| Crystal | Symmetry | Theory | Result | measured |
|---|---|---|---|---|
| Al5Sb3Te3 | I212121 | r2SCAN+rVV10 | magnetization M 0.00 μB per atom | - |
| SrTiO$_{3}$ | R$\bar{3}$, rhombohedral | r2SCAN+U+rVV10 | bulk modulus K 134 GPa | SrTiO3 (cubic perovskite, Pm-3m): bulk modulus 173.3 GPa |
| TaPd2 | Immm | DFT-r2SCAN | bulk modulus K 225 GPa | - |
| Cs$_{2}$WO$_{4}$ | Pnma, orthorhombic | r2SCAN+rVV10 | density 5.40 g/cm3; energy relative to the most stable decomposition products -115 meV per atom; E$_{coh}$ 5.45 eV per atom | - |
| CaYScTiO$_{6}$ | Pc, monoclinic | DFT-r2SCAN | magnetization M 0.00 μB per atom | - |
| Ra$_{3}$Cl | P6$_{3}$22, hexagonal | DFT-r2SCAN | E$_{f}$ -1.02 eV per atom | - |
| Ga2Ti2O7 | P21/c | the study of doping limits (r2SCAN, against HSE06's band edges) | n-type doping limit below the CBM 1.04 eV; lowest Fermi level attainable by p-type doping, referenced to the VBM 1.90 eV | - |
| Cs$_{3}$Li$_{2}$GeAsP$_{2}$ | P$\bar{1}$, triclinic | rev-vdW-DF2 | E$_{f}$ -0.54 eV per atom | - |
| Mg3WN4 | Pnma | r2SCAN+rVV10 | density 4.98 g/cm3; energy relative to the most stable decomposition products 26 meV per atom; E$_{coh}$ 5.21 eV per atom | - |
| Ca$_{5}$LaCoGe$_{5}$ | P2$_{1}$/m, monoclinic | DFT-r2SCAN | density 4.17 g/cm3; energy relative to the most stable decomposition products 120 meV per atom; E$_{coh}$ 3.83 eV per atom; total DOS at the Fermi energy 0.09 per eV per atom | - |
| Zr$_{2}$Be$_{15}$Al$_{2}$ | R$\bar{3}$m, rhombohedral | DFT-r2SCAN | bulk modulus K 126 GPa | - |
| KMg$_{12}$O$_{10}$F$_{5}$ | P4/mmm, tetragonal | DFT-HSE06 | calculated energy gap 6.19 eV | - |
| Nb$_{6}$O | P4$_{2}$/mnm, tetragonal | DFT-r2SCAN | density 8.20 g/cm3; energy relative to the most stable decomposition products 78 meV per atom; E$_{coh}$ 6.48 eV per atom; total DOS at the Fermi energy 0.62 per eV per atom | - |
| KBa7Sr7Gd(O2)16 | P1 | DFT-r2SCAN | energy relative to the most stable decomposition products 43 meV per atom | - |
| Gd$_{2}$TiO$_{5}$ | C2/c, monoclinic | DFT-HSE06 | calculated energy gap 4.64 eV | - |
| Sn3Sb2Te3 | R3m | r2SCAN+rVV10 | density 6.37 g/cm3; energy relative to the most stable decomposition products 18 meV per atom; E$_{coh}$ 3.10 eV per atom | - |
| HfTeO$_{5}$ | P$\bar{1}$, triclinic | DFT-r2SCAN | magnetization M 0.00 μB per atom | - |
| Sr$_{3}$MgCdSb$_{2}$Te$_{2}$ | P2/m, monoclinic | r2SCAN+rVV10 | E$_{f}$ -1.34 eV per atom | - |
| MgIn9 | R-3m | r2SCAN+rVV10 | mean specific surface energy of the Wulff polyhedron 0.53 J/m²; proportion of the equilibrium particle surface occupied by the dominant facet type 40 %; flatness of the crystal's equilibrium form 1; equilibrium crystal shape (ECS) elongation 1; sphericity of the equilibrium crystal shape 0.93; energy of formation of a 5 nm nanocrystal 0.091 eV per atom | - |
| AlSi$_{3}$PSe$_{6}$ | R3m, rhombohedral | r2SCAN+rVV10 | magnetization M 0.00 μB per atom | - |
| KAc$_{3}$Te$_{4}$(0001) surface | P6$_{3}$/mmc, hexagonal | r2SCAN+rVV10 | surface energy σ 0.43 J/m² | - |
| Cu$_{6}$Au$_{3}$Ge | P2$_{1}$/m, monoclinic | DFT-r2SCAN | mean atomic volume 13.8 Å3/atom | - |
| Cu$_{3}$ZnGa$_{2}$Si$_{5}$AsP$_{12}$ | I$\bar{4}$, tetragonal | DD-r2SCANH with spin-orbit coupling | calculated energy gap 1.16 eV | - |
| Al$_{4}$Sb$_{2}$Te$_{2}$Se | Cc, monoclinic | r2SCAN+rVV10 | calculated energy gap 1.64 eV | - |